When AuSb2Xe2F12 in P-1, No. 2 is calculated with r2SCAN+rVV10, the total magnetic moment per atom is 0.00 μB/atom.
We ran r2SCAN meta-GGA on Zn3ScN3 in Pnma, No. 62 and found that its total magnetic moment per atom is 0.00 μB/atom.
When GeIr2O5 in P-1, No. 2 is calculated with r2SCAN meta-GGA, the total magnetic moment per atom is 0.00 μB/atom.
We ran r2SCAN+rVV10 on ScBi3As4 in P3m1, No. 156 and found that its total magnetic moment per atom is 0.00 μB/atom.
When Ga5P3Se2S in Pmm2, No. 25 is calculated with r2SCAN meta-GGA, the total magnetic moment per atom is 0.00 μB/atom.
We ran r2SCAN meta-GGA on Pd7Te in Fm-3m, No. 225 and found that its total magnetic moment per atom is 0.00 μB/atom.
When CsTiTe2 in P-3m1, No. 164 is calculated with r2SCAN meta-GGA (remark: the magnetic order is undecided), the total magnetic moment per atom is 0.25 μB/atom.
We ran r2SCAN meta-GGA on Cu3SiO5 in Cmc21 and found that its total magnetic moment per atom is 0.00 μB/atom.
We ran r2SCAN meta-GGA on In4AlN5 in Cmc21 and found that its total magnetic moment per atom is 0.00 μB/atom.
When MnFe in Imma, No. 74 is calculated with r2SCAN meta-GGA, the total magnetic moment per atom is 0.00 μB/atom.
When AgMnVSe4 in Imma, No. 74 is calculated with r2SCAN+U, the total magnetic moment per atom is 0.72 μB/atom.
When TmScS3 in R3c, No. 161 is calculated with r2SCAN meta-GGA (remark: 4f moments left out), the total magnetic moment per atom is 0.00 μB/atom.
We ran r2SCAN meta-GGA on ZrNbO4 in I41md, No. 109 and found that its total magnetic moment per atom is 0.17 μB/atom.
When TaCo3 in I4/mmm, No. 139 is calculated with r2SCAN meta-GGA, the total magnetic moment per atom is 0.65 μB/atom.
We ran r2SCAN+U on CuO2 (copper peroxide) in Pa-3, No. 205 (remark: the magnetic order is undecided) and found that its total magnetic moment per atom is 0.00 μB/atom.
We ran r2SCAN+rVV10 on MgPtP2 in P-3m1, No. 164 and found that its total magnetic moment per atom is 0.00 μB/atom.
When SrSn2 in P-3m1, No. 164 is calculated with r2SCAN meta-GGA, the total magnetic moment per atom is 0.00 μB/atom.
When NiMo2Cl8 in C2/m is calculated with r2SCAN+U+rVV10, the total magnetic moment per atom is 0.00 μB/atom.
When CrNi2Ga2 in P4/nmm, No. 129 is calculated with r2SCAN meta-GGA, the total magnetic moment per atom is 0.00 μB/atom.
We ran r2SCAN meta-GGA on Ta7Si in Pm-3, No. 200 and found that its total magnetic moment per atom is 0.00 μB/atom.
We ran r2SCAN+rVV10 on BiInTe3 in R-3m, No. 166 and found that its total magnetic moment per atom is 0.00 μB/atom.
We ran r2SCAN meta-GGA on Ti3Si4 in Cmcm, No. 63 and found that its total magnetic moment per atom is 0.00 μB/atom.
When Ag3RuCl6 in R3, No. 146 is calculated with r2SCAN+rVV10, the total magnetic moment per atom is 0.00 μB/atom.
We ran r2SCAN meta-GGA on NaSr11Ti8V4N24 in Cm, No. 8 and found that its total magnetic moment per atom is 0.00 μB/atom.